Calculated properties

| Compound | Symmetry | Case | Functional | Remark | Electron affinity [eV] | experimental value |
|---|---|---|---|---|---|---|
| Al3BN2P2 | P3m1 | (11-20) face, thickness t = 4.9 Å | vdW-DF-cx | - | 3.9 | - |
| LaCaAsSe | R3m | (11-20) face, thickness t = 6.4 Å | BEEF-vdW | - | 3.4 | - |
| BaO | - | film, in (10-10) orientation,, approximately 8 Å thick | hybrid DFT (HSE06) | - | 0.8 | - |
| SnHfGe2O8 | Cmmm | (100) face, thickness t = 9.7 Å | DFT (PBEsol) | - | 6.9 | - |
| Ca3N2 | R-3c | (10-10) face, thickness t = 7.1 Å | PBEsol+D3(BJ) | - | 2.1 | - |
| Ba2Se3 | Cmc21 | (010) face, thickness t = 8.8 Å | DFT (r2SCAN) | - | 3.6 | - |
| Cu2O | Pn-3m | (311) surface, 5.1 Å film | DFT (PBEsol) | - | 4.6 | Cu2O (cuprite, Pn-3m): electron affinity 3.1 eV (300 K, approximate) |
| MnAs2F12 | P-1 | ultrathin sheet, 1 ML | LDA+U | - | 6.2 | - |
| BiBO3 | P21/c | (100) face, thickness t = 12.4 Å | hybrid DFT (HSE06) | - | 1.6 | - |
| RbFr4Br5 | Immm | (100) face, thickness t = 10.2 Å | hybrid DFT (HSE06) | - | 1.5 | - |
| KInGe2O6 | C2/c | (001) surface, 10.9 Å film | DFT (PBEsol) | - | 4.6 | - |
| KBH4 | P42/nmc | (100) surface, 11.6 Å film | DFT-LDA | - | 1.4 | - |
| InSbSe3 | Cmc21 | ultrathin sheet, 1 ML | HISS | - | 4.6 | - |
| CrRb2Cl4 | I4/mmm | (100) face, thickness t = 5.0 Å | DFT (r2SCAN) | - | 3.5 | - |
| TiWO4 | P21 | (001) face, thickness t = 5.1 Å | WC | - | 5.6 | - |
| Mg2GeSiO6 | P21/c | (010) face, thickness t = 7.6 Å | DFT (PBEsol) | - | 3.9 | - |
| AgScFr2Cl6 | Fm-3m | (110) face, thickness t = 7.3 Å | hybrid DFT (HSE06) | - | 2.9 | - |
| IrBaCsH6 | F-43m | (110) face, thickness t = 11.7 Å | vdW-DF | - | 1.0 | - |
| Ag2GeS2Se | Cmc21 | (110) face, thickness t = 18.0 Å | DFT-LDA | - | 5.0 | - |
| Ga4Al2AsSb5 | C2 | (100) surface, 19.2 Å film | DFT-LDA | - | 4.2 | - |
| Bi3InSe6 | P21/m | (010) surface, 4.1 Å film | DFT (PBEsol) | - | 4.4 | - |
| SnPb5S4Se2 | P-3m1 | (10-10) face, thickness t = 7.3 Å | SOGGA | - | 4.1 | - |
| PtSe2 | R-3m | sheet, 2 layers | HSEsol | doubtful: this k-mesh is coarse for a metal | 4.4 | - |
| PbLi2GeSe4 | I-42m | (100) face, thickness t = 10.3 Å | optPBE-vdW | - | 4.4 | - |